DFT (PBEsol) predicts that Zr3PtPd2Zn3 (space group P-62m, hexagonal) has a density of states within about 0.2 eV of the Fermi energy of 0.699 states/eV per atom.
r2SCAN+rVV10 predicts that the (001) face of Ni3Cu4 (space group C2/m, monoclinic) (10.4 Å film) has a density of states within about 0.2 eV of the Fermi energy of 0.750 states/eV per atom, a spin polarization ratio near the Fermi energy of -52.72 % and a maximum spin magnetic moment on a single atom of 0.686 μ_B.
DFT-LDA gives the (010) surface of Ir2Sn3 (space group C2/c) (12.0 Å film) a density of states within about 0.2 eV of the Fermi energy of 0.375 states/eV per atom.
BLYP predicts that Y2ScAu2 (space group P4/mbm, tetragonal) has a density of states within about 0.2 eV of the Fermi energy of 1.411 states/eV per atom.